Simulation summary

At the HSE06 level, a (01-12) slab of Gd2(C3H2O6)3·6H2O (R32, No. 155) (outermost layer O (out of HO), subsurface H (out of HO) and CHO, from the bulk band edges) shows an electron affinity χ of 2.05 eV.
According to r2SCAN, Sr3Lu2O6 (I4/mmm) has a ΔE_f of -3.27 eV per atom.
At the r²SCAN with HSE06 band edges level, a Cl dopant on an O site in NaO4PZn (P21/c, No. 14) (4e site (0.31, 0.64, 0.09)) shows a zero-phonon energy for hole capture at a centre of charge -1 of 3.50 eV, a lattice relaxation energy for hole capture by the -1 charge state of 1.78 eV, a mean phonon energy ħω for hole capture at q = -1 of 48 meV, a classical barrier ΔE_b for non-radiative hole capture in the -1 charge state of 0.42 eV, a PL peak position for radiative hole capture by the -1 charge state of 1.72 eV and an emission linewidth at 300 K for hole capture by the -1 charge state of 0.80 eV.
According to r2SCAN, a (1 1 1) slab of MgOSc3 (Pm-3m, No. 221) (outermost layer half a plane of O, subsurface Sc3Mg) has an out-of-plane displacement of outer oxygen atoms (positive away from the slab centre) of -0.51 angstrom.
According to r²SCAN with HSE06 band edges, a Si dopant on a B site in B3Ca4LaO10 (Cm, No. 8) (4b (0.31, 0.2, 0.76)) has a number of unpaired spins in charge state +1 of 0.00, a number of unpaired spins in charge state 0 of 1 and a number of unpaired spins in charge state -1 of 0.00.
According to r²SCAN+rVV10 with HSE06 band edges, Zn(NH3)CO3 (Pna21, No. 33) (remark: only lower bounds) has a p-type pinning energy E_pin(p) − E_VBM of 1.73 eV and an n-type doping limit below the CBM of 1.57 eV.
According to r2SCAN, C on O's site next to In on Ga's site in β-Ga2O3 (C2/m) has a metastable (+1/0) thermodynamic transition level above the valence band edge of 1.39 eV.
According to HSE06, an Al dopant on a Zn site in kesterite AgCuSe4SnZn has a (+1/0) thermodynamic transition level above the valence band edge of 0.79 eV and a donor ionization energy (+1/0) of 0.00 eV.
At the HSE06 level, P on Se's site next to a vacancy of W in 2H-WSe2 (P63/mmc) (remark: P_Se–v_W(-3) may not be converged; P_Se–v_W can rearrange into a lower defect) shows an association energy ((P_Se–V_W)′′′ formed from P_Se′ + V_W′′, positive means attraction) of -0.38 eV.
At the HSE06 level, Si on Hf's site next to interstitial O in monoclinic HfO2 (P21/c) (remark: shallow levels aren't counted) shows a highest stable q of 2 e.
At the r²SCAN+rVV10 with HSE06 band edges level, a Se monovacancy in ordered Hg0.5Zn0.5Se (Pna21, No. 33) (Wyckoff position 4a at (0.1, 0.14, 0.61), chemical potentials most favourable to the defect) (remark: further charges may be stable) shows a formation energy with the Fermi level at midgap of 1.47 eV.
At the r²SCAN with HSE06 band edges level, a Si-on-Mg antisite in CdMgP4Si2 (I-4, No. 82) (Δμ at the growth limit of lowest defect ΔH_f) shows a defect formation energy of the +2 charge state for E_F at the valence band edge of -1.09 eV, a defect formation energy of the +1 charge state for E_F at the valence band edge of 0.16 eV, a defect formation energy of the 0 charge state for E_F at the valence band edge of 1.79 eV, a defect formation energy of the -1 charge state for E_F at the valence band edge of 4.29 eV and a defect formation energy of the -2 charge state for E_F at the valence band edge of 6.96 eV.
According to HSE06, a Ca–N defect pair (Ca_La–N_O) in rhombohedral perovskite AlLaO3 (remark: Ca_La–N_O(+6) may not be converged) has a net magnetic moment of the defect with charge +6 of 0 μ_B.
According to HSE06, a (1 0 0) slab of X1 phase O5SiY2 (outermost layer O, subsurface YO, from the bulk band edges) has an E_vac − E_VBM of 6.93 eV.
At the RPA+ on HSE06's orbitals level, H migration by the vacancy mechanism in LiH (rock-salt, charge +1) shows a migration energy for a single jump over the shortest distance (2.83 Å) of 0.56 eV.
According to r2SCAN, a (1 1 1) slab of B2 GaNi (Pm-3m, No. 221) (outermost layer half a plane of Ga, subsurface Ni) has a surface energy of 1.63 J/m².
At the r²SCAN+rVV10 level, AgAlP2Se6 (C2) shows an E_exf per unit area of 16.5 meV/Å², a layer exfoliation energy (ΔE_exf) of 58 meV atom⁻¹, an ionization potential (IP) of the isolated layer of 5.70 eV and an electron affinity E_EA of the free-standing monolayer of 3.79 eV.
At the r²SCAN with HSE06 band edges level, Eu on Hg's site in Cu2HgSiTe2S2 (C2) (in the growth that favours it most) shows a formation energy with the Fermi level at midgap of 0.70 eV.
According to HSE06, the (111) surface of cubic CsGeBr3 (Pm-3m) (ending in half a plane of Ge over CsBr3, from the bulk band edges) has an electron affinity χ of 3.30 eV.
According to r²SCAN with HSE06 band edges, interstitial O in Ba2CsO10Ta3 (P4/mmm, No. 123) (Δμ at the growth limit of lowest defect ΔH_f) has a formation energy with the Fermi level at midgap of 1.88 eV.
At the r2SCAN level, a (1 1 0) slab of C15 Pt2Y (outermost layer half a plane of Pt, subsurface YPt) shows a work function of 4.01 eV.
At the r²SCAN with HSE06 band edges level, interstitial O in GeO6Si2 (C2/c, No. 15) shows a (+1/0) thermodynamic transition level above the valence band edge of 1.24 eV, a donor ionization energy (+1/0) of 5.39 eV, an acceptor ionization energy (0/−1) of 3.75 eV, a (0/−1) thermodynamic transition level below the conduction band edge of 2.88 eV, a (−1/−2) thermodynamic transition level above the valence band edge of 4.30 eV and a (−1/−2) thermodynamic transition level below the conduction band edge of 2.33 eV.
At the DD-RSH-CAM level, an O monovacancy in sillenite Bi12O20Ti (8c site (0.4, 0.4, 0.4)) (remark: further charges may be stable) shows a (+2/0) thermodynamic transition level above the valence band edge of 3.78 eV and a (+2/0) thermodynamic transition level below the conduction band edge of 0.39 eV.
At the r²SCAN with HSE06 band edges level, a Zr monovacancy in Ba4O10Zr3 (I4/mmm, No. 139) (site 4e, (x, y, z) = (0, 0, 0.14), μ limit with the lowest defect E_form) (remark: further charges may be stable) shows a defect formation energy of the 0 charge state for E_F at the valence band edge of 5.59 eV, a defect formation energy of the -1 charge state for E_F at the valence band edge of 7.09 eV, a defect formation energy of the -2 charge state for E_F at the valence band edge of 8.39 eV, a defect formation energy of the -3 charge state for E_F at the valence band edge of 9.89 eV and a defect formation energy of the -4 charge state for E_F at the valence band edge of 11.77 eV.